DFT results

When w-Ga0.75Sc0.25N:Al with Al at 50% of cation sites (fully relaxed, single Al24Sc12Ga12N48 SQS, single domain) is calculated with r2SCAN+rVV10 (remark: this method missed its lab check), the piezoelectric strain constant d33 is 12.3 pm/V, the piezoelectric strain constant d31 is -4.7 pm/V, the piezoelectric strain constant d15 is -2.9 pm/V and the substrate-clamped piezoelectric response d33,f along c is 7.75 pm/V.

We ran r2SCAN+rVV10 on HfO2:Ti (Pca2₁, Ti on 18.8% of cation sites) (cell and ions relaxed to zero stress, single Hf26Ti6O64 SQS cell, single-domain state, 1 along the long axis, 3 along P measured from the fluorite phase) (remark: not checked against measurements; uncertain, as one strain is very soft; functionals disagree widely) and found that its piezoelectric strain constant d33 is -2.9 pm/V.

We ran LDA on polar orthorhombic (Pca21) Hf0.75Zr0.25O2 with Sr on 3.12% of the cation sites and compensating vacancies on 1.56% of the O sites (stress-free, one quasi-random Hf23Zr8SrO63 cell, single domain, axis 1 the long one and 3 along the polarization as counted from fluorite) (remark: not checked against measurements) and found that its piezoelectric strain constant d33 is -3.0 pm/V, its piezoelectric strain constant d31 is -0.7 pm/V, its piezoelectric strain constant d32 is -2.8 pm/V, its piezoelectric strain constant d15 is -1.6 pm/V, its piezoelectric strain constant d24 is 7.2 pm/V and its substrate-clamped piezoelectric response d33,f along c is -4.16 pm/V.

When Li-Si co-doped wurtzite GaN with 8.33% Li and 16.7% Si on the cation sites (fully relaxed, single Ga36Si8Li4N48 SQS, single domain) is calculated with r²SCAN (remark: the same calculation in r2SCAN+rVV10 missed its lab check), the piezoelectric strain constant d33 is 2.5 pm/V, the piezoelectric strain constant d31 is -1.2 pm/V, the piezoelectric strain constant d15 is -2.6 pm/V and the substrate-clamped piezoelectric response d33,f along c is 1.93 pm/V.

When Pca2₁ ZrO2 with 3.12% Ba on cation sites, compensated by vacancies on 1.56% of O sites (cell and ions relaxed to zero stress, single Zr31BaO63 SQS cell, single-domain state, 1 along the long axis, 3 along P measured from the fluorite phase) is calculated with HSE06 (remark: not checked against measurements), the piezoelectric strain constant d33 is -1.4 pm/V, the piezoelectric strain constant d31 is -4.5 pm/V, the piezoelectric strain constant d32 is -3.5 pm/V, the piezoelectric strain constant d15 is -4.8 pm/V, the piezoelectric strain constant d24 is 6.4 pm/V and the substrate-clamped piezoelectric response d33,f along c is -3.66 pm/V.

We ran r2SCAN+rVV10 on polar orthorhombic (Pca21) ZrO2 with S on 6.25% of the anion sites (zero external stress, Zr32O60S4 periodic cell, one domain, index 1 for the long axis and 3 for the polar axis, pointing along P relative to fluorite) (remark: not checked against measurements) and found that its piezoelectric strain constant d33 is -3.2 pm/V, its piezoelectric strain constant d31 is 0.0 pm/V, its piezoelectric strain constant d32 is -6.0 pm/V, its piezoelectric strain constant d15 is -3.6 pm/V, its piezoelectric strain constant d24 is 9.7 pm/V and its substrate-clamped piezoelectric response d33,f along c is -5.55 pm/V.

When wurtzite Ga0.75Sc0.25N with Lu on 2.08% of the cation sites (stress-free, one quasi-random Ga35Sc12LuN48 cell, single domain) is calculated with PBEsol (remark: the same calculation in r2SCAN+rVV10 missed its lab check), the piezoelectric strain constant d33 is 10.0 pm/V, the piezoelectric strain constant d31 is -4.0 pm/V, the piezoelectric strain constant d15 is -3.7 pm/V and the substrate-clamped piezoelectric response d33,f along c is 6.22 pm/V.

We ran HSE06 on In-Y co-doped wurtzite AlN with 8.33% In and 8.33% Y on the cation sites (fully relaxed, single Al40In4Y4N48 SQS, single domain) (remark: the same calculation in r2SCAN+rVV10 missed its lab check) and found that its piezoelectric strain constant d33 is 6.9 pm/V, its piezoelectric strain constant d31 is -2.9 pm/V, its piezoelectric strain constant d15 is -3.7 pm/V and its substrate-clamped piezoelectric response d33,f along c is 4.83 pm/V.

We ran PBEsol on Ca-Sn co-doped wurtzite AlN with 8.33% Ca and 8.33% Sn on the cation sites (fully relaxed, single Al40Ca4Sn4N48 SQS, single domain) (remark: the same calculation in r2SCAN+rVV10 missed its lab check) and found that its piezoelectric strain constant d33 is 7.9 pm/V, its piezoelectric strain constant d31 is -3.4 pm/V, its piezoelectric strain constant d15 is -4.5 pm/V and its substrate-clamped piezoelectric response d33,f along c is 5.39 pm/V.

When Sn-doped, O-deficient polar orthorhombic Pca2_1 HfO2 with Sn on 3.12% of cation sites and uncompensated vacancies on 1.56% of O sites (cell and ions relaxed to zero stress, single Hf31SnO63 SQS cell, single-domain state, 1 along the long axis, 3 along P measured from the fluorite phase) is calculated with r²SCAN (remark: not checked against measurements), the piezoelectric strain constant d33 is -1.3 pm/V, the piezoelectric strain constant d31 is -4.0 pm/V, the piezoelectric strain constant d32 is -2.2 pm/V, the piezoelectric strain constant d15 is -3.9 pm/V, the piezoelectric strain constant d24 is 6.7 pm/V and the substrate-clamped piezoelectric response d33,f along c is -2.99 pm/V.

We ran LDA on La/Ta co-substituted Pca2₁ Hf0.5Zr0.5O2 (La on 3.12% of cation sites, Ta on 3.12% of cation sites) (cell and ions relaxed to zero stress, single Hf15Zr15LaTaO64 SQS cell, single-domain state, 1 along the long axis, 3 along P measured from the fluorite phase) (remark: not checked against measurements) and found that its piezoelectric strain constant d33 is -3.4 pm/V, its piezoelectric strain constant d31 is -1.6 pm/V, its piezoelectric strain constant d32 is -2.0 pm/V, its piezoelectric strain constant d15 is -1.9 pm/V, its piezoelectric strain constant d24 is 8.7 pm/V and its substrate-clamped piezoelectric response d33,f along c is -4.71 pm/V.

When Ce-doped o-HfO2 (Pca2₁) at 12.5% of the cation sites, with the dopants layered in successive adjacent cation planes perpendicular to b (zero external stress, Hf28Ce4O64 periodic cell, one domain, index 1 for the long axis and 3 for the polar axis, pointing along P relative to fluorite) is calculated with HSE06 (remark: not checked against measurements), the piezoelectric strain constant d33 is -2.6 pm/V, the piezoelectric strain constant d31 is -4.0 pm/V, the piezoelectric strain constant d32 is -1.0 pm/V, the piezoelectric strain constant d15 is -3.4 pm/V, the piezoelectric strain constant d24 is 6.3 pm/V and the substrate-clamped piezoelectric response d33,f along c is -4.06 pm/V.

We ran PBEsol on Ge-doped, O-deficient polar orthorhombic Pca2_1 Hf0.5Zr0.5O2 with Ge on 6.25% of cation sites and uncompensated vacancies on 1.56% of O sites (cell and ions relaxed to zero stress, single Hf15Zr15Ge2O63 SQS cell, single-domain state, 1 along the long axis, 3 along P measured from the fluorite phase) (remark: not checked against measurements) and found that its piezoelectric strain constant d33 is -2.8 pm/V, its piezoelectric strain constant d31 is -3.0 pm/V, its piezoelectric strain constant d32 is -2.3 pm/V, its piezoelectric strain constant d15 is -7.5 pm/V, its piezoelectric strain constant d24 is 12.1 pm/V and its substrate-clamped piezoelectric response d33,f along c is -4.52 pm/V.

We ran r2SCAN+rVV10 on ZrO2 (polar orthorhombic, Pca2_1) co-doped with Y on 12.5% and Ti on 6.25% of cation sites, with charge-compensating vacancies on 3.12% of the O sublattice (cell and ions relaxed to zero stress, single Zr26Y4Ti2O62 SQS cell, single-domain state, 1 along the long axis, 3 along P measured from the fluorite phase) (remark: not checked against measurements; the polar phase is strongly distorted) and found that its piezoelectric strain constant d33 is -1.0 pm/V, its piezoelectric strain constant d31 is -0.6 pm/V, its piezoelectric strain constant d32 is -1.2 pm/V, its piezoelectric strain constant d15 is 0.3 pm/V, its piezoelectric strain constant d24 is 11.9 pm/V and its substrate-clamped piezoelectric response d33,f along c is -1.58 pm/V.

We ran HSE06 on polar orthorhombic (Pca21) HfO2 with La on 6.25% of the cation sites and Ta on 6.25% of the cation sites (stress-free, one quasi-random Hf28La2Ta2O64 cell, single domain, axis 1 the long one and 3 along the polarization as counted from fluorite) (remark: not checked against measurements) and found that its piezoelectric strain constant d33 is -2.0 pm/V, its piezoelectric strain constant d31 is -5.6 pm/V, its piezoelectric strain constant d32 is -1.1 pm/V, its piezoelectric strain constant d15 is -4.2 pm/V, its piezoelectric strain constant d24 is 6.0 pm/V and its substrate-clamped piezoelectric response d33,f along c is -3.78 pm/V.

We ran r²SCAN on w-Al0.67Sc0.33N with 12.5% Hf and 4.17% compensating vacancies on the cation sublattice (fully relaxed, single Al24Sc16Hf6N48 SQS, single domain) (remark: the same calculation in r2SCAN+rVV10 missed its lab check; functionals disagree widely) and found that its piezoelectric strain constant d33 is 40.3 pm/V and its substrate-clamped piezoelectric response d33,f along c is 19.27 pm/V.